DFT results

HSE06 hybrid DFT run on WMo₂Ga (#131) finished: elastic modulus C33 = 526.6 GPa, elastic modulus C44 = 113.7 GPa, maximum phonon frequency at Γ (simulation cell) = 272.8 1/cm, νH = 0.275, speed of sound (longitudinal, polycrystalline) = 6.042 km s⁻¹, transverse wave speed cT in a polycrystalline solid = 3.368 km s⁻¹
DFT (PBEsol) run on Sr₃Pd₇Al₂ (#166) finished: elastic modulus C33 = 172.4 GPa, elastic modulus C44 = 35.75 GPa, νH = 0.312, speed of sound (longitudinal, polycrystalline) = 4.429 km s⁻¹, transverse wave speed cT in a polycrystalline solid = 2.317 km s⁻¹, Debye temperature from elastic constants = 289.3 K
HSE06 hybrid DFT run on ordered W₂.₅Mo₀.₅Ni (#115) finished: elastic modulus C33 = 589.1 GPa, elastic modulus C44 = 97.56 GPa, maximum phonon frequency at Γ (simulation cell) = 287.9 1/cm, νH = 0.303, speed of sound (longitudinal, polycrystalline) = 5.418 km s⁻¹, transverse wave speed cT in a polycrystalline solid = 2.878 km s⁻¹
DFT (PBEsol) run on RaFAt (#129) finished: elastic modulus C33 = 29.60 GPa, elastic modulus C44 = 17.78 GPa, νH = 0.290, speed of sound (longitudinal, polycrystalline) = 2.455 km s⁻¹, transverse wave speed cT in a polycrystalline solid = 1.335 km s⁻¹, Debye temperature from elastic constants = 140.6 K
DFT (PBEsol) run on InGa₂BAs₄ (#160) finished: elastic modulus C33 = 165.3 GPa, elastic modulus C44 = 36.68 GPa, νH = 0.270, Vickers hardness (empirical model) = 5.907 GPa, speed of sound (longitudinal, polycrystalline) = 4.791 km s⁻¹, transverse wave speed cT in a polycrystalline solid = 2.689 km s⁻¹
rVV10 run on Ni₉Si₂Sb (#123) finished: elastic modulus C33 = 273.9 GPa, elastic modulus C44 = 99.04 GPa, νH = 0.305
r2SCAN meta-GGA run on HfTiTa₂Ge₂ (#107) finished: elastic modulus C33 = 326.1 GPa, elastic modulus C44 = 71.17 GPa, νH = 0.322
DFT (PBEsol) run on AcZnAsO (#129) finished: elastic modulus C33 = 89.63 GPa, elastic modulus C44 = 29.24 GPa, νH = 0.278, speed of sound (longitudinal, polycrystalline) = 3.882 km s⁻¹, transverse wave speed cT in a polycrystalline solid = 2.154 km s⁻¹, Debye temperature from elastic constants = 264.6 K